First-principles data

Ag3K2Br5 (space group C2/m) by DFT (PBEsol) → mean electron mass 0.28 electron masses
ordered K0.75Na0.25NbO3 (space group Im-3m), -3.6% biaxial (111) strain at constant perpendicular cell length by DFT (PBEsol) (remark: doubtful: the result may have an error that comes from the set-up or the analysis) → mean electron mass 0.36 electron masses
CrLiKO4 (space group I-4), +1% isotropic strain within the (001) plane by MGGAC → mean electron mass 4.81 electron masses
AuKCl4 (space group P2_1/c), +2.4% [010] uniaxial strain by DFT (PBEsol) → mean electron mass 0.91 electron masses
ZnAu2SiS4 (space group Pc) by DFT (PBEsol) → mean electron mass 0.70 electron masses
SnCdMg4S6 (space group P2/m) by SCAN → mean electron mass 0.33 electron masses
Al5GaP5As (space group Pmm2) by hybrid DFT (HSE06) → mean electron mass 0.31 electron masses
SiH4 (space group I-43m), -0.8% isotropic strain within the (111) plane by optPBE-vdW (remark: doubtful) → mean electron mass 0.98 electron masses
Sn2RbCsO3 (space group R-3m), +2.4% [1-100]/[0001] shear strain by DFT (LDA) (remark: doubtful: the result may have an error that comes from the set-up or the analysis) → mean electron mass 0.23 electron masses
C22H24O4 (space group P-1) by rVV10 (remark: doubtful: the cell isn't fully relaxed) → mean electron mass 3.16 electron masses
InB2Al4N7 (space group R3m) by r2SCAN-L → mean electron mass 0.62 electron masses
AuCs2Sb (space group Cmcm) by PBEsol+D3(BJ) (remark: doubtful) → mean electron mass 0.58 electron masses